Computed values

Si: the Si(001) surface with 1 N, 2 O and 2 H added, structure 3f0506 was studied in PBEsol, where its energy from the start equals -2.61 eV.